Calculated properties

MnOs6Ga in P-6m2; optB88-vdW; density of states within about 0.2 eV of the Fermi energy: 1.070 states/eV per atom
1T-PtS2 in P-3m1, +6.75% shear strain between [11-20] and [0001]; r2SCAN+D3(BJ); strain energy: 6.976 meV per atom; τ_shear: 1.766 GPa